{"formula": "cadmium zinc telluride Cd₂ZnTe₃", "sg": "P3m1", "case": "-0.5% biaxial strain in the (0001) plane", "xc": "GGA-PBEsol", "energy relative to the unstrained structure [meV per atom]": 0.388, "average of the two in-plane principal stresses (tension taken as positive) [GPa]": -0.390}